Computed values

crystal	space group	case	functional	theoretical smallest direct gap [eV]	experimental value
trigonal Cd<sub>2</sub>MgO<sub>4</sub>Zn	P3m1	+2.4% biaxial strain in the (10-10) plane, other dimensions held	DFT-HSE06	1.496	-
HfZr2TiO8	I-42m	-2% biaxial strain in the (110) plane	DFT-HSE06	5.215	-
Y2TaNbO8	C2	+2.4% uniaxial strain along [100]	HSE06@PBE	5.931	-
rhombohedral Al<sub>2</sub>BiO<sub>6</sub>Y	R32	-	HSE06@PBE	3.824	-
rock salt gallium nitride	Fm-3m	+0.8% uniaxial strain along [111]	DFT-PBE	2.271	unstrained GaN (P63mc): band gap = 3.45 eV (298 K, direct)
trigonal AlN<sub>2</sub>Y	P3m1	-	PBE0	4.338	-
hexagonal ordered CdCl<sub>1.5</sub>Br<sub>0.5</sub>	P-6m2	-	HSE06+D4	2.400	-
tetragonal SZO	P4/mbm	-	DFT-PBEsol	3.398	-